First-principles data

Task: estimate the r²SCAN+rVV10 shifted to the HSE06 gap result for TlPb2Cl5 in P21/c.
Answer: direct-transition absorption onset at α = 1 × 10⁴ cm⁻¹ 4.35 eV, computed absorption onset relative to the band gap 0.17 eV, direct-transition absorption onset at α = 10 × 10⁴ cm⁻¹ 4.67 eV, α_direct at λ = 589 nm 0.00 per μm and η_max of an ideal 0.5 μm thick solar cell (direct transitions only) 0.0 %

Task: estimate the r²SCAN+U shifted to the HSE06 gap result for KCrW2O8 in P-3m1.
Answer: direct-transition absorption onset at α = 1 × 10⁴ cm⁻¹ 4.89 eV, computed absorption onset relative to the band gap 0.22 eV, direct-transition absorption onset at α = 10 × 10⁴ cm⁻¹ 5.51 eV, α_direct at λ = 589 nm 0.00 per μm and η_max of an ideal 0.5 μm thick solar cell (direct transitions only) 0.0 %

Q: What does r²SCAN+rVV10 shifted to the HSE06 gap give for SrAs in No. 61?
A: The computed absorption onset relative to the band gap is 0.22 eV, the direct-transition absorption onset at α = 10 × 10⁴ cm⁻¹ is 2.18 eV, the α_direct at λ = 589 nm is 7.4 per μm and the η_max of an ideal 0.5 μm thick solar cell (direct transitions only) is 25.4 %.

Q: What does r2SCAN give for Sr4Ag2Mn3O8Se2 in I4/mmm?
A: The nearest-neighbour Mn–O distance is 1.88 Å, the nearest-neighbour Sr–O distance is 2.53 Å, the nearest-neighbour spacing d(Ag–Ag) is 2.76 Å and the nearest-neighbour Ag–Se distance is 2.77 Å.